DFT results

Be2C3 in Pnnm by MACE-MPA-0+D3(BJ) (machine-learned potential) (remark: doubtful: it relaxed to a cell whose proportions differ from the given one's by over 8%) => Voigt–Reuss–Hill shear modulus 86.39 GPa, Young's modulus E in the Hill approximation 220.4 GPa, ν (Hill average) 0.276, longitudinal acoustic velocity (polycrystalline average) 11.13 km s⁻¹, aggregate shear-wave velocity V_S 6.193 km s⁻¹, θ_D^el 1028 K
Mg4CdZnO6 in C2/m by r²SCAN => hole conductivity effective mass (directional harmonic mean) 1.066 mₑ